First-principles data

Calculations on an O atom (in C6H19BHfN3O2; bonded to B and Hf; accepting an H bond from O) of the adsorbed product of the step B-O-H* + Hf(NMe2)4 → B-O-Hf(NMe2)3* + HNMe2 (earlier: BCl3 binds at O-H and loses Cl as HCl, then H2O replaces the grafted group's Cl with OH, releasing HCl (twice)) on α-cristobalite SiO2(101) with 4.9 single silanols per nm² (coverage 0.61 per nm²) with r2SCAN on r2SCAN+rVV10 geometries (remark: the product may have lower forms) yield a Bader charge of O (ground state) of -1.51 e, a Bader charge of O (with the core hole, counting its charge) of -0.87 e and an adsorbate's gain of Bader electrons with the core hole (which overstates the charge transfer) of 0.14.

Calculations on a freestanding 0.66-nm-thick (111)-oriented thin film of cubic Rh in Fm-3m (slab of 3 atomic layers, ordered F adlayer (8 atoms/nm²) on the top surface, 300 K, transport along [1-21]) with r²SCAN (remark: not checked against measurements) yield a ballistic conductance per width of 13.9 G₀/nm, a ballistic conductance per cross-sectional area of 1.63 ×10¹⁵ S/m², a ratio to the bulk's ballistic conductance per area of 0.707, a ratio to the bulk's conductivity (at the same constant relaxation time) of 0.501 and a ratio to the clean film's ballistic conductance (along the same crystal direction) of 0.809.

With r2SCAN+rVV10, we obtain for the W(111)/w-AlN(0001)/W(111) capacitor in short circuit (film: 8 cation layers, single domain, electrodes: BCC W strained to film, interfaces: abrupt) (remark: the same calculation in HSE06 missed its lab check) an electron barrier (interface that the polarization points away from) of 2.78 eV, an electron barrier (interface that the polarization points toward) of 2.54 eV, a hole barrier (interface that the polarization points away from) of 2.15 eV and a hole barrier (interface that the polarization points toward) of 2.39 eV.

With r2SCAN+rVV10, we obtain for Mo(NtBu)2(NMe2)2 adsorbed on hydroxylated anatase TiO2(001), with 4.7 terminal OH per nm² (associative (non-dissociative) adsorption at 0.39 nm⁻²) (remark: the real surface's reconstruction is left out) a shortest bond from adsorbate Mo to surface O of 2.21 Å, a shortest bond from adsorbate N to surface Ti of 2.17 Å, a largest change in Mo-N bond length on adsorption of 0.156 Å and a largest change in C-N bond length on adsorption of 0.027 Å.

Calculations on the gas-phase reaction Ru(EtCp)Et(CO)2 + SiH4 → Ru(EtCp)H(CO)2 + SiH3Et with r2SCAN-D4//PBE0-D3(BJ) (remark: not checked against measurements; oxidative addition wasn't searched) yield an activation enthalpy at 298 K (one step, from separated reactants) of 287.2 kJ/mol.

Calculations on an isolated pair of neutral Zn and Ru atoms (lowest electronic state found, spin-unrestricted) with scalar-relativistic r2SCAN yield an expectation value of S² (0.3 Å apart) of 0.00, an expectation value of S² (0.35 Å apart) of 0.00, an expectation value of S² (0.4 Å apart) of 2.01, an expectation value of S² (0.45 Å apart) of 0.00, an expectation value of S² (0.5 Å apart) of 0.00 and an expectation value of S² (0.6 Å apart) of 0.00.

Calculations on gaseous Co(CO)2(NO)(PH3)⁻ (doublet, anion of: dicarbonyl(nitrosyl)(phosphine)cobalt) with ωB97X-D3(BJ) yield a Hirshfeld spin population on the nitrosyl ligand of 1.29 and a Hirshfeld spin population on the phosphine ligand of 0.05.

With PBEsol, we obtain for polar orthorhombic Hf0.5Zr0.5O2 (space group 29) with a cation-site Ti fraction of 6.25% ((111) film, -2% biaxial strain, Hf15Zr15Ti2O64 SQS cell, homogeneous polarization switching via Pbcm with O crossing the cation planes) (remark: not checked against measurements) a switching barrier of 120.2 meV per formula unit, an energy of the reversed state relative to the start, with the dopants left in place of -2.2 meV per formula unit and a spontaneous polarization (half the charge switched along c) of 65.4 μC/cm².

Calculations on the reaction O-H* + HfCl4 → O-HfCl3* + HCl at a full inhibitor layer of butylphosphonic acid (bound by BuPO3H2 + OH* → PC4H10O3* + H2O; 5.4 per nm²) on a-Al2O3 (7.2 OH/nm²) (surface cell area 1.11 nm², p = 10 Pa) with transition-state theory on optB88-vdW//r2SCAN+rVV10 (remark: not checked against measurements; from a constrained structure, not a true saddle; one patch of a glass that a learned potential made; the reference layer relaxed to a lower form; the slab has a lower form; with estimated vibrations) yield a log10 of the rate constant of the reaction from the adsorbed state in s⁻¹ (250 °C) of -53.8.

With RPBE//rev-vdW-DF2, we obtain for Ta(HI)(NH)I2 adsorbed on N-terminated ε-TaN(10-11) (remark: the same calculation in rev-vdW-DF2 missed its lab check; some starts fell apart, so it may be short-lived) a formation energy (against Ta(s), HI(g), NH3(g) and H2(g)) of -3.90 eV.

Calculations on the gas-phase ion-pair formation e⁻ + IrF(NH2) → Ir(NH2)⁺ + F⁻ + e⁻ with ωB97M-V//ωB97X-D3(BJ) (remark: not checked against measurements; a ground state's spin is unsure) yield a thermochemical threshold energy at 0 K of 9.39 eV.

Calculations on breakdown of CH2C(C)CC(CH)CH already adsorbed on ruthenium (10-15) into CH2C(C)CCCH* and CH* with optB88-vdW//rev-vdW-DF2 (remark: the same calculation in rev-vdW-DF2 missed its lab check) yield an activation barrier from the adsorbed reactant of 0.66 eV.

When GaAs (F-43m) is measured, the defect level above the valence band is 1.29 eV (for Ti, acceptor (-/0), substitutional on cation site). Calculations on Ti replacing Ga in zinc blende GaAs (most stable configuration of each charge state) with DD-r2SCAN yield a transition level above valence band (0/-1) of 1.14 eV, a pressure coefficient of the transition level's height above the valence band (0/-1) of 11 meV/GPa and a pressure coefficient of the transition level's depth below the conduction band (0/-1) of 103 meV/GPa.

Calculations on Ca-doped monoclinic ZrO2 (P21/c) with Ca on 6.25% of cation sites and charge-compensating vacancies on 3.12% of O sites (σ = 0, single SQS configuration, Zr30Ca2O62) with r2SCAN+rVV10 (remark: not checked against measurements) yield a mean optical permittivity of 4.73.

With HSE06 ΔSCF, we obtain for a Si atom (bonded to 1 O at 1.67 Å, 2 Ge at 2.39 to 2.43 Å and 1 Si at 2.43 Å; 1.3 Å into the Si0.5Ge0.5 from the interface) in a stack of SiO2/Si0.5Ge0.5(001) stack (unstrained substrate) (remark: atoms' shifts narrowly missed their lab check; one small model of the interface; the alloy is an ordered stand-in; the frozen core made Si's shifts 12% too large in test molecules) a core-level Si 2p binding-energy shift (relative to the mean line inside the Si0.5Ge0.5) of 0.87 eV.

Calculations on RuO4 adsorbed on bare Mo(110) (coverage 0.89 per nm², intact) with rev-vdW-DF2 (remark: partly dissociated, with a bond stretched by over 18%; at best metastable, as a reacted form is lower in r2SCAN+rVV10) yield a shortest bond from adsorbate O to surface Mo of 2.08 Å.